{"compound": "4H-carborundum", "system": "Mg-on-Si substitution complexed with a Si-on-C antisite, quasi-cubic (k) C and Si sites, total magnetic moment 1 μ_B for q = +1 and 0 μ_B for q = 0, metastable configuration for q = +1", "method": "HISS", "remark": "one charge is never the lowest (negative U); such values missed their lab check", "vertical emission energy if radiative (electron capture at charge +1) [eV]": 2.42, "vertical photoionization energy (electron release from charge 0) [eV]": 3.37, "vertical emission energy if radiative (hole capture at charge 0) [eV]": 0.31, "vertical photoionization energy (hole release from charge +1) [eV]": 1.26}
{"compound": "rutile titania", "space_group": "P4_2/mnm", "system": "Rh-on-Ti substitution, total magnetic moment 1 μB for q = 0 and 0 μB for q = -1", "method": "hybrid DFT (HSE06)", "remark": "depends on the cell's size; the host also self-traps holes; such energies were too low in their lab check", "vertical emission energy if radiative (hole capture at charge -1) [eV]": 0.52, "vertical photoionization energy (hole release from charge 0) [eV]": 1.91}
{"compound": "α-aluminium oxide", "space_group": "R-3c", "system": "Fe interstitial, total magnetic moment 2 μB for q = +4 and 1 μB for q = +3", "method": "hybrid DFT (HSE06)", "remark": "an unsure charge correction; such energies were too low in their lab check", "vertical emission energy if radiative (electron capture at charge +4) [eV]": 6.92, "vertical photoionization energy (hole release from charge +4) [eV]": 1.19}
{"compound": "beta-Ga2O3", "space_group": "C2/m", "system": "Zr on Ga's site next to a vacancy of Ga, on the Ga site with 4 O neighbours at a mean 1.84 Å and the Ga site with 4 O neighbours at a mean 1.84 Å, net spin 1 μB at charge -1 and 0 μB at charge -2, in a metastable form at charge -1", "method": "hybrid DFT (HSE06)", "remark": "it has rearranged away from the named sites; one charge is never the lowest (negative U); the host also self-traps holes; such energies were too low in their lab check", "vertical emission energy if radiative (hole capture at charge -2) [eV]": 0.40, "vertical photoionization energy (hole release from charge -1) [eV]": 2.84}
{"compound": "diamond (carbon)", "system": "Zr on a lattice site, total magnetic moment 1 μB for q = +1 and 0 μB for q = 0", "method": "hybrid DFT (HSE06)", "remark": "such energies were too low in their lab check", "vertical emission energy if radiative (electron capture at charge +1) [eV]": 4.50, "vertical photoionization energy (electron release from charge 0) [eV]": 5.09, "vertical emission energy if radiative (hole capture at charge 0) [eV]": 0.20, "vertical photoionization energy (hole release from charge +1) [eV]": 0.79}
{"compound": "zinc-blende GaP", "space_group": "F-43m", "system": "Pd on Ga's site, net spin 2 μB at charge -1 and 1 μB at charge -2", "method": "HISS", "remark": "the spin is unsure; such values missed their lab check", "vertical emission energy if radiative (electron capture at charge -1) [eV]": 0.75, "vertical photoionization energy (electron release from charge -2) [eV]": 1.11, "vertical emission energy if radiative (hole capture at charge -2) [eV]": 1.43, "vertical photoionization energy (hole release from charge -1) [eV]": 1.80}
{"compound": "c-elemental silicon", "system": "In on a lattice site complexed with In on a lattice site, total magnetic moment 0 μB for q = 0 and 1 μB for q = -1", "method": "hybrid DFT (HSE06)", "remark": "such energies were too low in their lab check", "vertical emission energy if radiative (electron capture at charge 0) [eV]": 0.14, "vertical photoionization energy (electron release from charge -1) [eV]": 0.51, "vertical emission energy if radiative (hole capture at charge -1) [eV]": 0.63, "vertical photoionization energy (hole release from charge 0) [eV]": 1.00}
{"compound": "monoclinic hafnium dioxide", "space_group": "P2_1/c", "system": "Al-on-Hf substitution complexed with an Al-on-Hf substitution, M_tot = 1 μ_B at q = -1, M_tot = 0 μ_B at q = -2, metastable state at q = -1", "method": "hybrid DFT (HSE06)", "remark": "one charge is never the lowest (negative U); such energies were too low in their lab check", "vertical emission energy if radiative (electron capture at charge -1) [eV]": 2.99}
{"compound": "hexagonal La2O3", "space_group": "P-3m1", "system": "Co on La's site, net spin 6 μB at charge +2 and 5 μB at charge +1", "method": "DFT (r2SCAN)", "remark": "the same atoms are lower as another defect; the spin is unsure; one charge would lose its carrier to a band; such energies were too low in their lab check", "vertical emission energy if radiative (electron capture at charge +2) [eV]": 3.40}